Within HSE06+D3, orthorhombic lithium calcium chloride (LiCaCl$_{3}$) (Cmc2$_{1}$, #36) is found to have a volume of 22.5 Å³/atom.

rhombohedral Co-Cu-Al compound Co$_{3}$CuAl$_{3}$ (R3m, #160) (+1.5% uniaxial strain along [0001]) was studied in PET-OMat-S (machine-learned potential), where its volume equals 12.8 Å³/atom.

pyrite-type ZnO$_{2}$ (-3% uniaxial strain along [111]) was studied in r2SCAN, where its volume equals 9.6 Å³/atom.

Within SevenNet-l3i5 (machine-learned potential), Hf2VIn (P4/mmm) (remark: doubtful: it relaxed to a cell whose proportions differ from the given one's by over 8%) is found to have a volume of 19.6 Å³/atom.